Calculated properties

orthorhombic Pca2_1 HfO₂ with Y and Ti on 6.25% and 3.12% of the cation sites and compensating V_O on 1.56% of the O sites, stress-free, one quasi-random Hf29Y2TiO63 cell, uniform polarization reversal through the tetragonal structure | r2SCAN (remark: not checked against measurements; the tetragonal structure is distorted) | ferroelectric switching energy barrier: 48.9 meV per formula unit | energy difference between the reversed and initial states at fixed dopant positions: 2.1 meV per formula unit | spontaneous polarisation along c, taken as half the switched charge: 47.4 μC cm⁻²
Ta/N co-substituted polar orthorhombic ZrO₂, Ta at 12.5% of the cation sublattice and N at 6.25% of the anion sublattice, stress-free, one quasi-random Zr28Ta4O60N4 cell, uniform polarization reversal with oxygen crossing the cation planes, through Pbcm | LDA (remark: not checked against measurements) | ferroelectric switching energy barrier: 124.8 meV per formula unit | energy difference between the reversed and initial states at fixed dopant positions: 8.4 meV per formula unit | spontaneous polarisation along c, taken as half the switched charge: 65.5 μC cm⁻²
wurtzite ZnO with 25% Mg on the cation sublattice, the Mg atoms filling neighboring basal planes in turn, stress-free, Zn36Mg12O48 cell, uniform polarization reversal through the layered hexagonal structure | LDA (remark: not checked against measurements) | ferroelectric switching energy barrier: 71.1 meV per formula unit | energy difference between the reversed and initial states at fixed dopant positions: 0.0 meV per formula unit
wurtzite AlN with Ca on 8.33% of the cation sites and Si on 8.33% of the cation sites, (0001) film at -1% biaxial strain, one quasi-random Al40Ca4Si4N48 cell, lowest unconstrained path found for polarization reversal in 48 formula units | r²SCAN+rVV10 (remark: not checked against measurements) | ferroelectric switching energy barrier: 83.4 meV per formula unit
wz-AlN:Mg,Zr with 25% Mg and 25% Zr as percentages of all cation sites, stress-free, one quasi-random Al24Mg12Zr12N48 cell, lowest unconstrained path found for polarization reversal in 48 formula units | r2SCAN (remark: not checked against measurements) | ferroelectric switching energy barrier: 46.1 meV per formula unit
wurtzite AlN alloyed with La at 16.7% of the cation sites, (0001) film at +3% biaxial strain, one quasi-random Al40La8N48 cell, uniform polarization reversal through the layered hexagonal structure | HSE06 on r²SCAN+rVV10 geometries (remark: not checked against measurements) | ferroelectric switching energy barrier: 294.8 meV per formula unit
polar orthorhombic (Pca21) Hf0.5Zr0.5O2 with La on 6.25% of the cation sites and compensating vacancies on 1.56% of the O sites, (111) film at +1% biaxial strain, one quasi-random Hf15Zr15La2O63 cell, lowest unconstrained path found for polarization reversal in 32 formula units | r2SCAN (remark: not checked against measurements; may be too low) | ferroelectric switching energy barrier: 29.1 meV per formula unit
wurtzite AlN alloyed with Lu at 41.7% of the cation sites, stress-free, one quasi-random Al28Lu20N48 cell, uniform polarization reversal through the layered hexagonal structure | PBEsol (remark: not checked against measurements) | ferroelectric switching energy barrier: 97.6 meV per formula unit | energy difference between the reversed and initial states at fixed dopant positions: -5.3 meV per formula unit | spontaneous polarisation along c, taken as half the switched charge: 101.9 μC cm⁻²
polar Pca2₁ ZrO₂ with cation-site fractions of 6.25% Y and 6.25% Ta, (001) film at 0% biaxial strain, one quasi-random Zr28Y2Ta2O64 cell, uniform polarization reversal through the tetragonal structure | r²SCAN+rVV10 (remark: not checked against measurements; probably an upper bound) | ferroelectric switching energy barrier: 39.6 meV per formula unit
strontium-doped ZrO₂ in the polar Pca2_1 phase, Sr on 3.12% of cation sites with compensating V_O on 1.56% of O sites, (001) film at -3% biaxial strain, one quasi-random Zr31SrO63 cell, lowest unconstrained path found for polarization reversal in 32 formula units | r2SCAN (remark: not checked against measurements; the path passes a structure below both polar states) | ferroelectric switching energy barrier: 21.6 meV per formula unit
Pca2₁ Hf₀.₅Zr₀.₅O₂, (111) film at -2% biaxial strain, one quasi-random Hf16Zr16O64 cell, uniform polarization reversal with oxygen crossing the cation planes, through Pbcm | r2SCAN (remark: not checked against measurements) | ferroelectric switching energy barrier: 146.0 meV per formula unit | spontaneous polarisation along c, taken as half the switched charge: 66.5 μC cm⁻²
orthorhombic Pca2_1 ZrO₂ with Y and Ga on 3.12% and 3.12% of the cation sites and compensating V_O on 1.56% of the O sites, stress-free, one quasi-random Zr30YGaO63 cell, uniform polarization reversal through the tetragonal structure | HSE06 on r²SCAN+rVV10 geometries (remark: not checked against measurements) | ferroelectric switching energy barrier: 23.9 meV per formula unit